amorphous InGaZnO_x (In/Ga/Zn molar ratio 2/3/1), H atom (neighbours Ga at 1.62 Å (which has 4 O), In at 2.07 Å (6 O); nearest O at 2.35 and 2.58 Å) at an O vacancy with one H 3.4 Å away (charge 0; as H on metal; the missing O was bonded to 2 In and 2 Ga; the metals nearest to the vacant site are In at 2.2 Å, In at 2.3 Å, Zn at 2.4 Å, In at 2.7 Å and Ga at 3.2 Å)
functional: DFT-r2SCAN
remark: not checked against measurements; a learned potential made the glass; this form is never the stable one in HSE06
one-third of the trace of the ¹H hyperfine tensor: 5.4 MHz
¹H hyperfine coupling tensor principal component (smallest in magnitude): 4.6 MHz
principal value of A(¹H) with the second-largest magnitude: 5.0 MHz
largest-magnitude principal value of the ¹H hyperfine tensor: 6.7 MHz

amorphous ternary oxide containing gallium and zinc in a mole ratio of 1 to 5, H atom (neighbours Ga at 1.58 Å (which has 3 O), Zn at 1.76 Å (3 O); nearest O at 2.44 and 2.60 Å) at an O vacancy holding one H (charge 0; as H on metal; the missing O was bonded to 2 Ga and 1 Zn; nearest metals Ga at 1.8 Å, Ga at 1.8 Å, Zn at 1.9 Å, Zn at 3.3 Å and Zn at 3.4 Å)
functional: HSE06 on r2SCAN geometries
remark: not checked against measurements; a learned potential made the glass; it may ionize in a larger cell; this form is never the stable one in HSE06
one-third of the trace of the ¹H hyperfine tensor: 98 MHz
¹H hyperfine coupling tensor principal component (smallest in magnitude): 93.0 MHz
principal value of A(¹H) with the second-largest magnitude: 94.0 MHz
largest-magnitude principal value of the ¹H hyperfine tensor: 108 MHz